Calculated properties

* O-site N complexed with added H near the boundary between amorphous Al2O3 and the (001) face of bixbyite In2O3, at a depth of 2.5 Å from interface 1 in bixbyite In2O3: HSE06 hybrid DFT (remark: one site in one model; one charge is only metastable; the passivant doesn't stay bonded at the defect; includes a wider rearrangement of the stack; an unsure charge correction; its depth differs with its charge; this method missed its lab check) charge-transition level (+4/+3) above the valence band edge of bixbyite In2O3 2.86 eV